{"compound": "orthorhombic Gd₂Cu₂Tl", "space_group": "Cmmm", "method": "DFT (r2SCAN)", "reflectivity for light of wavelength 450 nm [%]": 47, "reflectivity for light of wavelength 550 nm [%]": 50, "reflectivity for light of wavelength 633 nm [%]": 51, "reflectivity for light of wavelength 650 nm [%]": 52}
{"compound": "orthorhombic ScMg₂Sn₃", "space_group": "Cmmm", "method": "DFT (r2SCAN)", "reflectivity for light of wavelength 450 nm [%]": 64, "reflectivity for light of wavelength 550 nm [%]": 61, "reflectivity for light of wavelength 633 nm [%]": 66, "reflectivity for light of wavelength 650 nm [%]": 67}
{"compound": "La4Al13", "space_group": "C2/m", "method": "DFT (r2SCAN)", "reflectivity for light of wavelength 450 nm [%]": 64, "reflectivity for light of wavelength 550 nm [%]": 64, "reflectivity for light of wavelength 633 nm [%]": 64, "reflectivity for light of wavelength 650 nm [%]": 64}
{"compound": "Ta2Te", "space_group": "C2/m", "method": "DFT (r2SCAN)", "reflectivity for light of wavelength 450 nm [%]": 47, "reflectivity for light of wavelength 550 nm [%]": 49, "reflectivity for light of wavelength 633 nm [%]": 52, "reflectivity for light of wavelength 650 nm [%]": 53}
{"compound": "tetragonal Hf₂Cd", "space_group": "I4/mmm", "method": "DFT (r2SCAN)", "reflectivity for light of wavelength 450 nm [%]": 51, "reflectivity for light of wavelength 550 nm [%]": 53, "reflectivity for light of wavelength 633 nm [%]": 57, "reflectivity for light of wavelength 650 nm [%]": 58}
{"compound": "monoclinic Cu₅AgAl₆", "space_group": "P2/m", "method": "DFT (r2SCAN)", "reflectivity for light of wavelength 450 nm [%]": 74, "reflectivity for light of wavelength 550 nm [%]": 72, "reflectivity for light of wavelength 633 nm [%]": 71, "reflectivity for light of wavelength 650 nm [%]": 70}
{"compound": "tetragonal Ti₄NbIn₃", "space_group": "I4/mmm", "method": "DFT (r2SCAN)", "reflectivity for light of wavelength 450 nm [%]": 49, "reflectivity for light of wavelength 550 nm [%]": 57, "reflectivity for light of wavelength 633 nm [%]": 57, "reflectivity for light of wavelength 650 nm [%]": 57}
{"compound": "monoclinic TaNb₄Au", "space_group": "P2/m", "method": "DFT (r2SCAN)", "reflectivity for light of wavelength 450 nm [%]": 56, "reflectivity for light of wavelength 550 nm [%]": 62, "reflectivity for light of wavelength 633 nm [%]": 65, "reflectivity for light of wavelength 650 nm [%]": 65}
{"compound": "tetragonal La₅Bi₄As", "space_group": "I4/mmm", "method": "r2SCAN+rVV10", "reflectivity for light of wavelength 450 nm [%]": 38, "reflectivity for light of wavelength 550 nm [%]": 37, "reflectivity for light of wavelength 633 nm [%]": 35, "reflectivity for light of wavelength 650 nm [%]": 36}
{"compound": "tetragonal MgCrON", "space_group": "P4/mmm", "method": "DFT (r2SCAN)", "reflectivity for light of wavelength 450 nm [%]": 32, "reflectivity for light of wavelength 550 nm [%]": 26, "reflectivity for light of wavelength 633 nm [%]": 24, "reflectivity for light of wavelength 650 nm [%]": 24}
{"compound": "monoclinic ScGeTe₃", "space_group": "P2₁/m", "method": "r2SCAN+rVV10", "reflectivity for light of wavelength 450 nm [%]": 46, "reflectivity for light of wavelength 550 nm [%]": 45, "reflectivity for light of wavelength 633 nm [%]": 43, "reflectivity for light of wavelength 650 nm [%]": 43}
{"compound": "cubic Ba₂ZnNbO₆", "space_group": "Fm3̄m", "method": "DFT (r2SCAN)", "reflectivity for light of wavelength 450 nm [%]": 9, "reflectivity for light of wavelength 550 nm [%]": 5, "reflectivity for light of wavelength 633 nm [%]": 1, "reflectivity for light of wavelength 650 nm [%]": 1}
{"compound": "B2 PrHg", "method": "DFT (r2SCAN)", "reflectivity for light of wavelength 450 nm [%]": 54, "reflectivity for light of wavelength 550 nm [%]": 54, "reflectivity for light of wavelength 633 nm [%]": 56, "reflectivity for light of wavelength 650 nm [%]": 56}
{"compound": "Co5Ga3", "space_group": "Cmmm", "method": "DFT (r2SCAN)", "reflectivity for light of wavelength 450 nm [%]": 45, "reflectivity for light of wavelength 550 nm [%]": 49, "reflectivity for light of wavelength 633 nm [%]": 56, "reflectivity for light of wavelength 650 nm [%]": 58}
{"compound": "hexagonal Y₆WTe₂", "space_group": "P6̄2m", "method": "r2SCAN+rVV10", "reflectivity for light of wavelength 450 nm [%]": 41, "reflectivity for light of wavelength 550 nm [%]": 53, "reflectivity for light of wavelength 633 nm [%]": 58, "reflectivity for light of wavelength 650 nm [%]": 59}
{"compound": "tetragonal LaSc₂Al", "space_group": "P4/mmm", "method": "DFT (r2SCAN)", "reflectivity for light of wavelength 450 nm [%]": 64, "reflectivity for light of wavelength 550 nm [%]": 61, "reflectivity for light of wavelength 633 nm [%]": 62, "reflectivity for light of wavelength 650 nm [%]": 63}
{"compound": "tetragonal praseodymium tetraboride (PrB₄)", "space_group": "P4/mbm", "method": "DFT (r2SCAN)", "reflectivity for light of wavelength 450 nm [%]": 32, "reflectivity for light of wavelength 550 nm [%]": 31, "reflectivity for light of wavelength 633 nm [%]": 40, "reflectivity for light of wavelength 650 nm [%]": 41}
{"compound": "rhombohedral La₂Pd₆B", "space_group": "R3̄m", "method": "DFT (r2SCAN)", "reflectivity for light of wavelength 450 nm [%]": 42, "reflectivity for light of wavelength 550 nm [%]": 50, "reflectivity for light of wavelength 633 nm [%]": 52, "reflectivity for light of wavelength 650 nm [%]": 51}
{"compound": "tetragonal SrY₂Pd₃", "space_group": "P4/mmm", "method": "DFT (r2SCAN)", "reflectivity for light of wavelength 450 nm [%]": 37, "reflectivity for light of wavelength 550 nm [%]": 51, "reflectivity for light of wavelength 633 nm [%]": 61, "reflectivity for light of wavelength 650 nm [%]": 62}
{"compound": "tetragonal Ca₄MgIn₅", "space_group": "P4/mmm", "method": "DFT (r2SCAN)", "reflectivity for light of wavelength 450 nm [%]": 58, "reflectivity for light of wavelength 550 nm [%]": 60, "reflectivity for light of wavelength 633 nm [%]": 70, "reflectivity for light of wavelength 650 nm [%]": 71}
{"compound": "hexagonal copper (Cu)", "space_group": "P6/mmm", "method": "DFT (r2SCAN)", "reflectivity for light of wavelength 450 nm [%]": 65, "reflectivity for light of wavelength 550 nm [%]": 70, "reflectivity for light of wavelength 633 nm [%]": 69, "reflectivity for light of wavelength 650 nm [%]": 69}
{"compound": "tetragonal Au₇ZnIn₂Sb₂", "space_group": "I4/mmm", "method": "DFT (r2SCAN)", "reflectivity for light of wavelength 450 nm [%]": 69, "reflectivity for light of wavelength 550 nm [%]": 80, "reflectivity for light of wavelength 633 nm [%]": 81, "reflectivity for light of wavelength 650 nm [%]": 81}
{"compound": "trigonal La₂Au₄ZnSn", "space_group": "P3̄m1", "method": "DFT (r2SCAN)", "reflectivity for light of wavelength 450 nm [%]": 45, "reflectivity for light of wavelength 550 nm [%]": 53, "reflectivity for light of wavelength 633 nm [%]": 52, "reflectivity for light of wavelength 650 nm [%]": 53}
{"compound": "La2Pt2Bi", "space_group": "P4/mbm", "method": "r2SCAN+rVV10", "reflectivity for light of wavelength 450 nm [%]": 49, "reflectivity for light of wavelength 550 nm [%]": 45, "reflectivity for light of wavelength 633 nm [%]": 49, "reflectivity for light of wavelength 650 nm [%]": 51}